First-principles data

purple gold (AuAl₂) by PBEsol (remark: not checked against measurements) → ρ₀λ product (constant mean free path approximation) 10.1 ×10⁻¹⁶ Ω m²
YRhIn (P6̄2m, #189), r²SCAN geometry by r2SCAN + SOC → ρλ along the a axis at constant λ 26.5 ×10⁻¹⁶ Ω m², c-axis ρ₀λ figure of merit in the constant-mean-free-path approximation 12.5 ×10⁻¹⁶ Ω m², ρ×λ figure of merit (constant mean free path, from the isotropic average of the conductivity tensor) 19.3 ×10⁻¹⁶ Ω m²
CoIn₃ (P4₂/mnm, #136), r²SCAN geometry by r²SCAN → ρλ along the a axis at constant λ 45.0 ×10⁻¹⁶ Ω m², c-axis ρ₀λ figure of merit in the constant-mean-free-path approximation 36.3 ×10⁻¹⁶ Ω m², ρ×λ figure of merit (constant mean free path, from the isotropic average of the conductivity tensor) 41.7 ×10⁻¹⁶ Ω m²
Li₂BaSi (Pmmn, #59), r2SCAN-relaxed structure, a < c < b by PBEsol → ρλ along the a axis at constant λ 83.3 ×10⁻¹⁶ Ω m², ρ₀λ product along b (constant mean free path approximation) 153 ×10⁻¹⁶ Ω m², c-axis ρ₀λ figure of merit in the constant-mean-free-path approximation 146 ×10⁻¹⁶ Ω m², ρ×λ figure of merit (constant mean free path, from the isotropic average of the conductivity tensor) 118 ×10⁻¹⁶ Ω m²
CaCu5-type YCu₅, r²SCAN geometry by r²SCAN → ρλ along the a axis at constant λ 13.4 ×10⁻¹⁶ Ω m², c-axis ρ₀λ figure of merit in the constant-mean-free-path approximation 6.10 ×10⁻¹⁶ Ω m², ρ×λ figure of merit (constant mean free path, from the isotropic average of the conductivity tensor) 9.59 ×10⁻¹⁶ Ω m²
Ti₂InC (P6₃/mmc, #194) by HSE06 (remark: not checked against measurements) → ρλ along the a axis at constant λ 14.5 ×10⁻¹⁶ Ω m², c-axis ρ₀λ figure of merit in the constant-mean-free-path approximation 82.8 ×10⁻¹⁶ Ω m², product of bulk resistivity and electron mean free path, averaged over current directions, with constant mean free path 19.9 ×10⁻¹⁶ Ω m²
lithium monoboride (P6₃/mmc, #194) by RPBE (remark: not checked against measurements; the lattice has imaginary phonons at 295 K in one or more functionals) → ρλ along the a axis at constant λ 60.8 ×10⁻¹⁶ Ω m², c-axis ρ₀λ figure of merit in the constant-mean-free-path approximation 7.45 ×10⁻¹⁶ Ω m², product of bulk resistivity and electron mean free path, averaged over current directions, with constant mean free path 18.0 ×10⁻¹⁶ Ω m²
Ru₂Si (Pnma, #62) by PBEsol (remark: not checked against measurements) → ρλ along the a axis at constant λ 15.2 ×10⁻¹⁶ Ω m², ρ₀λ product along b (constant mean free path approximation) 9.47 ×10⁻¹⁶ Ω m², c-axis ρ₀λ figure of merit in the constant-mean-free-path approximation 14.2 ×10⁻¹⁶ Ω m², product of bulk resistivity and electron mean free path, averaged over current directions, with constant mean free path 12.4 ×10⁻¹⁶ Ω m²
CrB-type nickel monoboride, r2SCAN-relaxed structure, a < c < b by HSE06 → ρλ along the a axis at constant λ 13.4 ×10⁻¹⁶ Ω m², ρ₀λ product along b (constant mean free path approximation) 11.3 ×10⁻¹⁶ Ω m², c-axis ρ₀λ figure of merit in the constant-mean-free-path approximation 8.73 ×10⁻¹⁶ Ω m², ρ×λ figure of merit (constant mean free path, from the isotropic average of the conductivity tensor) 10.8 ×10⁻¹⁶ Ω m²
Sc₃P (Pnma, #62), r2SCAN-relaxed structure, c < a < b by r²SCAN → ρλ along the a axis at constant λ 71.9 ×10⁻¹⁶ Ω m², ρ₀λ product along b (constant mean free path approximation) 42.5 ×10⁻¹⁶ Ω m², c-axis ρ₀λ figure of merit in the constant-mean-free-path approximation 77.3 ×10⁻¹⁶ Ω m², ρ×λ figure of merit (constant mean free path, from the isotropic average of the conductivity tensor) 59.5 ×10⁻¹⁶ Ω m²
ZrNi2Si2 (I4/mmm) by r2SCAN + SOC (remark: not checked against measurements) → ρλ along the a axis at constant λ 11.7 ×10⁻¹⁶ Ω m², c-axis ρ₀λ figure of merit in the constant-mean-free-path approximation 7.24 ×10⁻¹⁶ Ω m², product of bulk resistivity and electron mean free path, averaged over current directions, with constant mean free path 9.70 ×10⁻¹⁶ Ω m²
Ru₃Al₂B₂ (Cmmm, #65), r2SCAN-relaxed structure, c < a < b by r2SCAN + SOC → ρλ along the a axis at constant λ 13.5 ×10⁻¹⁶ Ω m², ρ₀λ product along b (constant mean free path approximation) 22.2 ×10⁻¹⁶ Ω m², c-axis ρ₀λ figure of merit in the constant-mean-free-path approximation 11.9 ×10⁻¹⁶ Ω m², ρ×λ figure of merit (constant mean free path, from the isotropic average of the conductivity tensor) 14.8 ×10⁻¹⁶ Ω m²
Ni5Ga3 (Cmmm), with the a axis shorter than b by r²SCAN (remark: not checked against measurements) → ρλ along the a axis at constant λ 11.1 ×10⁻¹⁶ Ω m², ρ₀λ product along b (constant mean free path approximation) 16.5 ×10⁻¹⁶ Ω m², c-axis ρ₀λ figure of merit in the constant-mean-free-path approximation 12.5 ×10⁻¹⁶ Ω m², product of bulk resistivity and electron mean free path, averaged over current directions, with constant mean free path 13.0 ×10⁻¹⁶ Ω m²
Ir3Ge7 (Im-3m), r2SCAN structure by PBEsol → ρ₀λ product (constant mean free path approximation) 86.9 ×10⁻¹⁶ Ω m²
tetragonal Mo5Si3 (I4/mcm) by r2SCAN + SOC (remark: not checked against measurements) → ρλ along the a axis at constant λ 15.4 ×10⁻¹⁶ Ω m², c-axis ρ₀λ figure of merit in the constant-mean-free-path approximation 18.0 ×10⁻¹⁶ Ω m², product of bulk resistivity and electron mean free path, averaged over current directions, with constant mean free path 16.2 ×10⁻¹⁶ Ω m²
LaNiAsO (P4/nmm), r2SCAN structure by HSE06 → ρλ along the a axis at constant λ 12.2 ×10⁻¹⁶ Ω m², c-axis ρ₀λ figure of merit in the constant-mean-free-path approximation 1570 ×10⁻¹⁶ Ω m², ρ×λ figure of merit (constant mean free path, from the isotropic average of the conductivity tensor) 18.3 ×10⁻¹⁶ Ω m²